{"formula": "an O vacancy with added NH near the interface of amorphous HfO2 on amorphous In2O3", "case": "5.4 Å into the amorphous HfO2 from interface 1", "xc": "DFT-HSE06", "remark": "one site in one model; a metastable level; the passivant doesn't stay bonded at the defect; a nearby site is lower; a lower state of another sort isn't counted; includes a wider rearrangement of the stack; this method missed its lab check", "(+3/+2) charge transition level above the VBM of amorphous In2O3 [eV]": 1.37, "(+2/+1) charge transition level above the VBM of amorphous In2O3 [eV]": 1.98}